DFT results

When the Al vacancy on Al/Ti-terminated D022 Al3Ti(112) (bulk-truncated surface) is calculated with RPBE (remark: not checked against measurements; its lowest form is Ti vacancy plus Ti on Al's site; uses lower magnetic states in which it wasn't relaxed; this ideal face wouldn't be stable in equilibrium), the effective formation energy (against the bulk, stoichiometric crystal at 300 °C) is 1.13 eV.
We ran r²SCAN+rVV10//rev-vdW-DF2 on the reaction CCHCHCHCCHCH₂CO* + O* → CCHCHCHCCCH₂CO* + OH* on the Rh(211) surface (remark: the same calculation in rev-vdW-DF2 missed its lab check; the slab's lower magnetic state isn't used) and found that its activation barrier from the separately adsorbed reactants is 1.63 eV.
When a free-standing (100) slab of polar orthorhombic (Pca21) Hf₀.₅Zr₀.₅O₂ with 6 cation layers ([001] polar axis, Hf and Zr on alternating atomic planes, NH₃ adsorbed on both surfaces at 1 per 26 Å² each) is calculated with PBEsol on r²SCAN+rVV10 geometries (remark: not checked against measurements; sensitive to the arrangement of H), the vacuum level at the polarization's positive face minus that at its negative face is -0.21 eV.
When the product-side complex on the gas-phase ligand-exchange pathway from Al(CH₃)₂Cl + Zn(C₂H₅)₂ to Al(C₂H₅)(CH₃)Cl + Zn(C₂H₅)(CH₃) (spin-zero state) is calculated with r²SCAN-D4//ωB97X-D3(BJ) (remark: not checked against measurements), the enthalpy at 298 K relative to the separated reactants is -65.1 kJ/mol.
We ran r²SCAN+rVV10 on a surface Si atom (bonded to 2 Si and 3 Ti, and to O of the adsorbate; 0.1 Å above the adsorbate-free surface's top heavy atom) beside adsorbed atomic O on pristine (001) facet of C54-type TiSi₂ (coverage = 0.64/nm2) (remark: the thin slab distorts; the surface is metastable, as it has a lower form) and found that its shortest bond length Si-Si is 2.51 Å, its longest bond length Si-Si is 2.53 Å, its shortest bond length Si-Ti is 2.65 Å, its longest bond length Si-Ti is 2.85 Å and its bond length Si-O (to the adsorbate) is 1.67 Å.
We ran r²SCAN+rVV10 on CHF₃ on clean amorphous InGaZnO₄ (undissociated, 0.86 molecules/nm²) (remark: one small patch, and a learned potential made the glass) and found that its shortest bond from adsorbate F to surface Zn is 2.28 Å, its largest change in C-F bond length on adsorption is 0.052 Å and its largest change in C-H bond length on adsorption is 0.000 Å.
When the reaction MoOCl4(g) + 5/2 Si2H6(g) → MoSi2(s) + 2 SiCl2(g) + SiO(g) + 15/2 H2(g) is calculated with optB88-vdW//rev-vdW-DF2 (remark: this method missed its lab check, putting depositions too far uphill), the electronic reaction energy is 0.18 eV, the reaction free energy with each gas at 1 bar (200 °C) is -4.11 eV, the reaction free energy with each gas at 1 bar (300 °C) is -4.92 eV and the reaction free energy with each gas at 1 bar (400 °C) is -5.73 eV.
When an isolated pair of neutral Zn and Tl atoms (lowest electronic state found, spin-unrestricted) is calculated with scalar-relativistic r²SCAN, the expectation value of S² (0.35 Å apart) is 3.77, the expectation value of S² (0.4 Å apart) is 1.18, the expectation value of S² (0.45 Å apart) is 0.77, the expectation value of S² (0.5 Å apart) is 0.76, the expectation value of S² (0.6 Å apart) is 0.76 and the expectation value of S² (0.7 Å apart) is 0.76.
When polar orthorhombic (Pca21) Hf₀.₅Zr₀.₅O₂ with Y on 6.25% of the cation sites and compensating vacancies on 1.56% of the O sites (Hf₁₅Zr₁₅Y₂O₆₃ SQS (one configuration), (001) film strained biaxially by 0%, collective polarization reversal, o-t-o path) is calculated with r²SCAN+rVV10, the mean travel of the anions relative to the cations is 0.532 Å and the effective charge of an anion over its travel is -1.96 e.
When an O atom (bonded to 3 In and 1 Zn at 2.07 to 2.36 Å) in amorphous In-Ga-Zn-O (In:Ga:Zn = 3:1:2) (defect-free, melt-quenched sample 5) is calculated with r2SCAN meta-GGA (remark: such values missed their lab check; a learned potential made the glass), the quadrupole coupling C_Q of ¹⁷O is -3.08 MHz and the field-gradient asymmetry η is 0.45.
When a Zn atom (bonded to 4 O; 3.88 Å from the defect) (the lower in coupling of 2 such) at an O vacancy holding one H (charge -1; as H on metal; the missing O was bonded to 4 Zn; nearest metals Zn at 1.8 Å, Zn at 1.8 Å, Zn at 2.2 Å, Zn at 2.7 Å and Zn at 3.3 Å) in non-crystalline Ga-Zn oxide of metal composition Ga:Zn = 1:5 is calculated with r2SCAN meta-GGA (remark: such values missed their lab check; a learned potential made the glass; metals trap two of the electrons, and in HSE06 such forms are almost never as stable as charge +1), the quadrupole coupling C_Q of ⁶⁷Zn is -14.0 MHz and the field-gradient asymmetry η is 0.62.
We ran RPBE on rescaled r²SCAN geometries on F trapped at a vacancy in Ti (P63/mmc) (F next to 5 Ti, including the vacancy's formation, F taken from F2 gas) (remark: not checked against measurements) and found that its solution energy (without zero-point energy) is -1.68 eV and its solution energy (with zero-point energy from r2SCAN) is -1.65 eV.